At the DFT (PBEsol) level, TiAg2In (space group F-43m) (remark: without LO-TO splitting) shows a highest phonon wavenumber at q = 0 (without LO–TO splitting) of 207 1/cm.